First-principles data

Cl_O in amorphous In-Ga-Zn-O (In:Ga:Zn = 2:3:1) was studied in HISS (remark: a learned potential made the glass; not checked against measurements; the sites that gave a value needn't be typical), where its standard deviation over sites of the Fermi level, counted upwards from the conduction band minimum, at which the ion takes two electrons and parts into a neutral O vacancy and a distant ion (charge +1) equals 0.46 eV.
Within r2SCAN, Cl_O in amorphous In-Ga-Zn-O (In:Ga:Zn = 3:2:1) (remark: a learned potential made the glass; not checked against measurements; some of the neutral vacancies are shallow in r2SCAN, and may ionise in a larger cell) is found to have a standard deviation over sites of the Fermi level, counted upwards from the conduction band minimum, at which the ion takes two electrons and parts into a neutral O vacancy and a distant ion (charge +1) of 0.29 eV.
F_O in low-density a-InGaZnO4 (5.24 g/cm³) was studied in HSE06 (relaxed in HSE06) (remark: a learned potential made the glass; not checked against measurements), where its standard deviation over sites of the Fermi level, counted upwards from the conduction band minimum, at which the ion takes two electrons and parts into a neutral O vacancy and a distant ion (charge +1) equals 0.19 eV.
the F-for-O substitution in amorphous In-Zn oxide with 1 In to every 3 Zn was studied in HSE06 (relaxed in HSE06) (remark: a learned potential made the glass; not checked against measurements; the sites that gave a value needn't be typical; some of the neutral vacancies are shallow in r2SCAN, and may ionise in a larger cell), where its standard deviation over sites of the Fermi level, counted upwards from the conduction band minimum, at which the ion takes two electrons and parts into a neutral O vacancy and a distant ion (charge +1) equals 0.17 eV.